1. Cs$_3$HoS$_3$ (C2/m): r2SCAN+rVV10 volume per atom 39 A^3/atom
2. Zn$_4$SbPI$_2$ (I$\bar{4}$): r2SCAN+rVV10 mass per unit volume 4.99 g/cm^3, formation energy ΔE$_{cp}$ relative to the most competing phases 29 meV/atom, E$_{coh}$ 2.32 eV atom⁻¹
3. K$_2$LiAlCl$_6$ (Fm$\bar{3}$m): time-dependent LDA position of the main maximum of −Im(1/ε) in TD-DFT 22.8 eV
4. NaZrS$_2$ (R$\bar{3}$m): DFT-r2SCAN volume per atom 20 A^3/atom
5. BiSI (P3m1): r2SCAN+rVV10 with independent particles and r2SCAN+rVV10's gap, where absorption reaches 1 per μm (remark: by direct transitions alone, 0.11 eV above the indirect gap) photon energy at α = 1 × 10⁴ cm⁻¹ 2.24 eV
6. HgAsO$_3$ (P$\bar{3}$1m): DFT-r2SCAN mass per unit volume 6.84 g/cm^3, formation energy ΔE$_{cp}$ relative to the most competing phases -24 meV/atom, E$_{coh}$ 3.43 eV atom⁻¹
7. SrSbS2F (P21/m): r2SCAN+rVV10 net magnetization 0.0 μB/atom
8. Ca$_2$MgPt$_2$ (Immm): DFT-PBEsol resistivity anisotropy ρ$_{max}$/ρ$_{min}$ 1.53, phonon contribution to the resistivity at T = 300 K along the best-conducting axis 7.94 uOhm cm, line resistivity at 8 nm linewidth and 300 K (square cross-section) 18.5 uOhm cm